Computed values

formula  symmetry  system  method  remark  result
RuAl3  I4/mmm  gap: HSE06  an index that was given by hand  with an index that was given by hand  mask-induced best-focus difference between two pitches 13.6 nm; thickness for OD 3 at 193 nm 37 nm; dense-line contrast of the mask 90.4 %; film n at 193 nm 1.00; optical constant k of the film at 193 nm 3.00
intermetallic LiPtIn₂  Fm3̄m, cubic  gap: HSE06  Meep, on r2SCAN  -  mask-induced best-focus difference between two pitches 8.8 nm; dense-line contrast of the mask 93.5 %
O₂SbTl  Pbcm, orthorhombic  gap: HSE06  Meep, on r2SCAN with the gap of HSE06  -  mask-induced best-focus difference between two pitches 6.2 nm; dense-line contrast of the mask 99.0 %
intermetallic Y₂Rh₃Cu  R3̄m, rhombohedral  gap: HSE06  Meep, on r2SCAN  -  mask-induced best-focus difference between two pitches 11.8 nm; dense-line contrast of the mask 92.5 %
lanthanum ruthenium nitride (La₃RuN₅)  P4/ncc, tetragonal  gap: HSE06  Meep, on r2SCAN+rVV10  -  mask-induced best-focus difference between two pitches 6.2 nm; dense-line contrast of the mask 98.5 %
tungsten rhenium silicide (WReSi₂)  P6̄m2, hexagonal  gap: HSE06  an index that was given by hand  with an index that was given by hand  mask-induced best-focus difference between two pitches 6.1 nm; thickness for OD 3 at 193 nm 46 nm; dense-line contrast of the mask 97.9 %; film n at 193 nm 2.82; optical constant k of the film at 193 nm 2.20
cesium barium palladium silicide (CsBa₂Pd₂Si₁₅)  R3, rhombohedral  gap: HSE06  Meep, on r2SCAN  -  mask-induced best-focus difference between two pitches 13.6 nm; dense-line contrast of the mask 92.2 %
strontium osmium silicide (SrOs₂Si₂)  I4/mmm, tetragonal  gap: HSE06  an index that was given by hand  with an index that was given by hand  mask-induced best-focus difference between two pitches 13.5 nm; thickness for OD 3 at 193 nm 57 nm; dense-line contrast of the mask 92.7 %; film n at 193 nm 1.00; optical constant k of the film at 193 nm 1.99